First-principles data

compound & case & functional & remark & energy of the heaped or upright form less the flat-lying form [eV] \\
\hline
cluster of 2 Sb atoms on freestanding single-layer MoS$_2$ with one S vacancy per 16 top-layer S sites & no reaction with the surface & r2SCAN+rVV10 & this method missed its lab check; the flat form isn't level & -0.17 \\